Calculated properties

gaseous Rh(SiH3), name: (silyl)rhodium / binary-encounter-Bethe (BEB) theory on G0W0 levels//ωB97X-D3(BJ) (remark: not checked against measurements) / total electron ionization cross section at 10 eV 0.456 Å² / total electron ionization cross section at 12 eV 1.55 Å² / total electron ionization cross section at 15 eV 3.73 Å² / total electron ionization cross section at 20 eV 6.65 Å² / total electron ionization cross section at 30 eV 10.0 Å² / total electron ionization cross section at 50 eV 12.1 Å²